DFT results

- PdPb2 (I4/mcm), +0.5% biaxial strain in the (001) plane: optB86b-vdW average DOS within approximately ±0.2 eV of the Fermi level 0.490 states/eV per atom, E_strained − E_unstrained 0.447 meV/atom, average in-plane stress (tensile positive) 0.597 GPa
- C15 YIr2 (Fd-3m), +0.5% biaxial strain in the (001) plane: PBE average DOS within approximately ±0.2 eV of the Fermi level 0.608 states/eV per atom
- Ta2TiCN2 (Pm): PBE average DOS within approximately ±0.2 eV of the Fermi level 0.375 states/eV per atom
- rhombohedral RuBiO3 (No. 160): PBE average DOS within approximately ±0.2 eV of the Fermi level 0.503 states/eV per atom, highest spin moment of any atom 0.693 Bohr magnetons
- orthorhombic AuPdCoFe (No. 47), [001], [100] shear strain component = +4.5%: PBE average DOS within approximately ±0.2 eV of the Fermi level 0.824 states/eV per atom, mean Fermi speed 3.146 10⁵ m/s, spin polarization near the Fermi level -68.83 %, highest spin moment of any atom 3.023 Bohr magnetons
- Pd3AgCu2Sn2 (Pm), -0.8% biaxial strain in the (001) plane: PBE average DOS within approximately ±0.2 eV of the Fermi level 0.377 states/eV per atom, E_strained − E_unstrained 0.924 meV/atom, average in-plane stress (tensile positive) -1.050 GPa
- hexagonal ReMoS4 (No. 187), in the MoReSe4 lattice: PBE average DOS within approximately ±0.2 eV of the Fermi level 0.410 states/eV per atom
- orthorhombic ZnB4Ge (No. 47), in the ZnB4Pb lattice: r2SCAN average DOS within approximately ±0.2 eV of the Fermi level 0.271 states/eV per atom
- MgLaHg2 (Fm-3m), +2% uniaxial strain along [110]: r2SCAN average DOS within approximately ±0.2 eV of the Fermi level 0.441 states/eV per atom, mean Fermi speed 7.664 10⁵ m/s
- hexagonal MoZrN2 (No. 187), 5 GPa: PBEsol average DOS within approximately ±0.2 eV of the Fermi level 0.532 states/eV per atom, mean Fermi speed 2.702 10⁵ m/s
- trigonal Ga3Pt2 (No. 164): PBEsol+SOC average DOS within approximately ±0.2 eV of the Fermi level 0.228 states/eV per atom
- TaTiSi2 (R-3m), -3% biaxial strain in the (0001) plane: r2SCAN average DOS within approximately ±0.2 eV of the Fermi level 0.519 states/eV per atom, mean Fermi speed 4.670 10⁵ m/s
- monoclinic CuNiCo (No. 5), under biaxial strain of -3% in the (010) plane: AM05 average DOS within approximately ±0.2 eV of the Fermi level 1.165 states/eV per atom, spin polarization near the Fermi level -72.05 %, highest spin moment of any atom 1.532 Bohr magnetons, E_strained − E_unstrained 26.64 meV/atom, average in-plane stress (tensile positive) -13.83 GPa
- orthorhombic GeTiCSn (No. 25), under biaxial strain of +1% in the (001) plane: LDA average DOS within approximately ±0.2 eV of the Fermi level 0.658 states/eV per atom
- CsCl-type AlPd: PBEsol average DOS within approximately ±0.2 eV of the Fermi level 0.315 states/eV per atom, mean Fermi speed 10.49 10⁵ m/s
- SbAl2PAs2 (I-4m2), at 2 GPa: PBE+D3 average DOS within approximately ±0.2 eV of the Fermi level 0.345 states/eV per atom